First-principles data

Q: What does r²SCAN on r²SCAN+rVV10 geometries give for a surface Ni atom (bonded to 5 Si, and to Ni of the adsorbate; 0.1 Å below the adsorbate-free surface's top heavy atom) beside reacted Ni(CO)4 (split into C3NiO3 (on Ni and Si) and CO (on Ni)) on bare NiSi (010) substrate (Pnma axes, b < a, c) (coverage 0.89 per nm²) (remark: the thin slab distorts; the surface is metastable, as it has a lower form; other products may be lower)?
A: The Bader charge of Ni (ground state) is -0.27 e and the Bader charge of Ni (with the core hole, counting its charge) is 0.06 e.

Q: What does r²SCAN on r²SCAN+rVV10 geometries give for a surface Ni atom (bonded to 6 Al and 4 Ni, and to Cl of the adsorbate; 0.2 Å below the adsorbate-free surface's top heavy atom; one of 2 alike) beside reacted Si2Cl6 (split into Cl5Si2 (on Ni) and Cl (on Al and Ni)) on clean NiAl(110) (coverage 1.08 per nm²) (remark: other products may be lower)?
A: The Bader charge of Ni (ground state) is -1.39 e and the Bader charge of Ni (with the core hole, counting its charge) is -0.61 e.